Computed values

compound; case; functional; remark; result
amorphous 1:1:4 indium-gallium-zinc oxide; "O atom (bonded to 1 In and 3 Zn; 3.93 Å from the defect) at interstitial H (charge -1; as a hydroxyl; nearest metals Zn at 2.4 Å, Ga at 2.6 Å, Zn at 2.6 Å, Ga at 2.7 Å and Zn at 2.8 Å)"; LAK on r2SCAN geometries; "such values missed their lab check; a learned potential made the glass; the structure isn't a minimum in HSE06; it may ionize in a larger cell; metals trap two of the electrons, and in HSE06 such forms are almost never as stable as charge +1; includes a lasting rearrangement of the glass"; ¹⁷O NMR quadrupolar coupling parameter C_Q -1.88 MHz
a-In-Ga-O (cation ratio In:Ga = 2:1); O atom (bonded to 3 In at 2.09 to 2.14 Å), defect-free, quenched sample 7; LAK on r2SCAN geometries; "such values missed their lab check; a learned potential made the glass"; ¹⁷O NMR quadrupolar coupling parameter C_Q 3.66 MHz
low-density amorphous InGaZnO4 (5.53 g/cm³); "O atom (bonded to 2 In and 1 Ga; 2.68 Å from the defect) at interstitial H (charge +1; as a hydroxyl; nearest metals In at 2.7 Å, In at 2.8 Å, In at 3.0 Å, Ga at 3.2 Å and Ga at 3.3 Å)"; r2SCAN; "such values missed their lab check; a learned potential made the glass; includes a lasting rearrangement of the glass"; "¹⁷O NMR quadrupolar coupling parameter C_Q 4.86 MHz; asymmetry parameter of the nuclear quadrupole interaction 0.59"
amorphous 3:1:2 indium-gallium-zinc oxide; "O atom (bonded to 2 In and 1 Ga; 2.61 Å from the defect) at an O vacancy (charge 0; the missing O was bonded to 3 In and 1 Ga; nearest metals In at 1.9 Å, In at 2.1 Å, In at 2.3 Å, Ga at 2.9 Å and Zn at 3.3 Å)"; LAK on r2SCAN geometries; "such values missed their lab check; a learned potential made the glass"; ¹⁷O NMR quadrupolar coupling parameter C_Q 4.13 MHz
amorphous 1:3:2 indium-gallium-zinc oxide; "O atom (bonded to 2 Ga and 1 Zn; 2.37 Å from the defect) at interstitial H (charge -1; as H on metal; nearest metals Ga at 1.6 Å, Zn at 1.8 Å, Ga at 3.1 Å, In at 3.2 Å and Ga at 3.3 Å)"; HSE06 on r2SCAN geometries; "such values missed their lab check; a learned potential made the glass; usually not the lowest form at this charge"; ¹⁷O NMR quadrupolar coupling parameter C_Q 5.60 MHz
a-In-Ga-O (cation ratio In:Ga = 1:1); "O atom (bonded to 1 In and 2 Ga; 2.91 Å from the defect) at an O vacancy holding two H (charge +2; as one H on metal and a hydroxyl; the missing O was bonded to 2 In and 1 Ga; nearest metals Ga at 1.8 Å, In at 2.3 Å, In at 2.9 Å, In at 3.7 Å and Ga at 3.7 Å)"; r2SCAN; "such values missed their lab check; a learned potential made the glass"; "¹⁷O NMR quadrupolar coupling parameter C_Q 6.20 MHz; asymmetry parameter of the nuclear quadrupole interaction 0.23"
a-In-Zn-O (cation ratio In:Zn = 1:2); O atom (bonded to 3 In and 2 Zn at 2.11 to 2.32 Å), defect-free, quenched sample 5; r2SCAN with semicore states; "such values missed their lab check; a learned potential made the glass"; ¹⁷O NMR quadrupolar coupling parameter C_Q -2.16 MHz
amorphous In-Ga-Zn oxide (In:Ga:Zn = 3:2:1); O atom (bonded to 4 In at 2.09 to 2.42 Å), defect-free, quenched sample 4; LAK on r2SCAN geometries; "such values missed their lab check; a learned potential made the glass"; ¹⁷O NMR quadrupolar coupling parameter C_Q 2.89 MHz